Computed values

titanium dioxide (#14), on the lattice of HfO2 / DFT-PBEsol / directionally averaged long-wavelength refractive index 2.575 [experimental value: unstrained TiO2 (anatase, I41/amd): refractive index 2.55 (visible)]
Fe<sub>3</sub>Ga<sub>3</sub>N<sub>4</sub>Cl<sub>4</sub> (#44), +1.6% biaxial strain in the (001) plane / DFT-PBEsol / electronic density of states near the Fermi level (within about 0.4 eV) 0.470 states/eV per atom / spin polarization P close to the Fermi level -19.63 % / maximum spin magnetic moment on a single atom 3.378 μ_B / elastic strain energy 3.198 meV/atom / average in-plane stress (tensile positive) 2.242 GPa